crystal & space group & system & functional & remark & result & experiment \\
\hline
Pt$_{3}$In$_{2}$ & No. 194 & - & vdW-DF2 & doubtful & electronic density of states near the Fermi level (within about 0.4 eV) 0.220 states/eV per atom & - \\
NaAgF$_{4}$ & No. 140 & O$_{\mathrm{i}}^{×}$, 24-atom simulation cell & DFT (r2SCAN) & - & calculated width of the largest electronic gap close to E$_{F}$ 2.494 eV; calculated energy separation between the highest filled and lowest empty states 1.287 eV & - \\
Fe$_{5}$Al$_{2}$ & No. 166 & (0001) surface plane, 11.6 Å slab & PBEsol+DMFT & - & calculated bandgap 0.0 eV & - \\
Ti4C3O & Cmmm & - & vdW-DF3-opt2 & - & electronic density of states near the Fermi level (within about 0.4 eV) 0.329 states/eV per atom & - \\
P & No. 38 & V$_{\mathrm{P}}^{×}$ (site 4 of 4), 24-atom simulation cell & r²SCAN+D3(BJ) & - & total magnetization of the cell 1 μ_B; max. atomic spin moment m$_{s}$ 0.289 μ_B & - \\
HfZrBi & No. 62 & - & SevenNet-l3i5 (machine-learned potential) & without LO-TO splitting & highest-frequency Γ mode without LO–TO splitting 148 cm-1 & - \\
YSc$_{4}$InN$_{6}$ & No. 164 & V$_{\mathrm{Sc}}^{×}$ (site 2 of 2), pure-element reservoirs, 36-atom supercell & DFT (PBEsol) & - & formation enthalpy 9.8 eV & - \\
Pd$_{2}$B & No. 58 & Bi$_{\mathrm{Pd}}$, substitution level 1/16 & TM & - & electronic density of states near the Fermi level (within about 0.4 eV) 0.264 states/eV per atom & - \\
Sc$_{2}$SbTe & No. 166 & (11-20) surface plane, 4.1 Å slab & TASK & - & electronic density of states near the Fermi level (within about 0.2 eV) 0.737 states/eV per atom & - \\
Y$_{2}$ZrP$_{3}$ & No. 139 & (100) surface plane, 5.8 Å slab & HSEsol+SOC & - & calculated bandgap 0.0 eV & - \\
Ce$_{2}$Si$_{7}$ & No. 65 & - & hybrid DFT (HSE06) & - & electronic density of states near the Fermi level (within about 0.2 eV) 0.541 states/eV per atom & - \\
MnZn$_{2}$N$_{3}$ & No. 36 & - & PBEsol+DMFT & not the ground state & calculated bandgap 0.0 eV & - \\
SrYBS$_{4}$ & No. 11 & Ge$_{\mathrm{B}}$, substitution level 1/4 & DFT (PBEsol) & - & substitution energy 1.9 eV & - \\
Ni$_{5}$PtAl$_{2}$ & No. 139 & - & DFT (r2SCAN) & - & electronic density of states near the Fermi level (within about 0.4 eV) 0.579 states/eV per atom; spin polarisation of the electronic states near the Fermi level -51.60 %; Voigt–Reuss–Hill shear modulus 102.9 GPa; isotropic Young's modulus in the Voigt–Reuss–Hill (VRH) scheme 264.9 GPa; max. atomic spin moment m$_{s}$ 0.444 μ_B; mixing energy relative to Ni$_{3}$Al and Pt$_{3}$Al in the Pm-3m structure -16.82 meV atom⁻¹ & - \\
Ti$_{4}$ZnN$_{2}$ & No. 63 & V$_{\mathrm{Ti}}^{×}$ (4-fold site), 42-atom simulation cell & DFT (r2SCAN) & - & average outward relaxation of the first-neighbor shell around the defect 0.139 Å; displacement d$_{max}$ of the most displaced host atom 0.140 Å & - \\
TaNbWSi$_{6}$ & No. 42 & (110) surface plane, 8.0 Å slab & PET-OMat-S (machine-learned potential) & - & surface formation energy 2.2 J m⁻² & - \\
Fe$_{2}$Nb$_{2}$O$_{7}$ & No. 12 & (110) surface plane, 10.0 Å slab & DFT (PBEsol) & - & net magnetic moment μ 0.7 μ_B/atom & - \\
AgBC$_{4}$N$_{4}$ & No. 215 & Cl$_{\mathrm{C}}$, substitution level 1/12 & B1WC & - & calculated width of the largest electronic gap close to E$_{F}$ 2.640 eV; calculated energy separation between the highest filled and lowest empty states 2.640 eV; total magnetization of the cell 1 μ_B; max. atomic spin moment m$_{s}$ 0.608 μ_B & - \\
SnTiNb$_{2}$S$_{8}$ & No. 5 & ultrathin sheet, 1 ML & r²SCAN+D3(BJ) & - & geometric thickness (center to center of the outermost atoms) 2.901 Å; a 6.096 Å; b lattice parameter 7.129 Å & - \\
BaPdP & No. 109 & - & hybrid DFT (HSE06) & - & calculated bandgap 0.0 eV & - \\
Gd2S3-type Sc$_{2}$O$_{3}$ & - & - & hybrid DFT (HSE06) & - & formation energy from the elements -3.6 eV atom⁻¹ & Sc2O3 (C-type (bcc), Ia-3): formation enthalpy -1909 kJ/mol (298.15 K) \\
FeRh$_{2}$Se$_{4}$ & No. 2 & Cr$_{\mathrm{Fe}}$, substitution level 1/4 & PBEsol+DMFT & - & largest lasting magnetic moment of any d shell in the paramagnetic regime 3.036 μ_B; largest instantaneous d-shell magnetic moment 3.330 μ_B & - \\
Hf$_{3}$Se & No. 63 & (110) surface plane, 10.1 Å slab & DFT (PBEsol) & - & work function 3.6 eV & - \\
MoCo2Ni & I4/mmm & neutral Ni vacancy, 32-atom cell & DFT (PBEsol) & - & electronic density of states near the Fermi level (within about 0.4 eV) 1.194 states/eV per atom & - \\
W$_{2}$V$_{2}$S$_{5}$Te$_{3}$ & No. 6 & W$_{\mathrm{V}}^{×}$ (5-fold site), 24-atom simulation cell & PBEsol+DMFT & - & largest lasting magnetic moment of any d shell in the paramagnetic regime 0.417 μ_B; largest instantaneous d-shell magnetic moment 1.877 μ_B & - \\
K2UO4 & I4/mmm & (001) surface, 6.6 Å film & hybrid DFT (HSE06) & - & calculated minimum direct band gap 4.164 eV & - \\
Ti3Ge & Cmcm & (010) surface, 9.1 Å film & DFT (r2SCAN) & - & surface formation energy 1.8 J m⁻² & - \\
Ti$_{2}$Pt$_{3}$Pd$_{3}$ & No. 194 & V$_{\mathrm{Pt}}^{×}$, pure-element reservoirs, 48-atom supercell & hybrid DFT (HSE06) & doubtful: it includes the strain energy of another functional's geometry & formation enthalpy 2.9 eV & - \\
Hf$_{13}$Re$_{2}$Te$_{10}$ & No. 1 & near configuration & rVV10 & - & electronic density of states near the Fermi level (within about 0.4 eV) 0.510 states/eV per atom & - \\
CaLa$_{4}$N$_{4}$ & No. 87 & (001) surface plane, 7.9 Å slab & DFT (r2SCAN) & - & surface formation energy 0.6 J m⁻² & - \\
Ni5Ge & - & (100) film, about 11 Å thick, with Co for the outermost Ni & HISS & - & calculated bandgap 0.0 eV & - \\
W3Co2Al3 & P-62m & - & DFT (LDA) & - & electronic density of states near the Fermi level (within about 0.4 eV) 0.747 states/eV per atom & - \\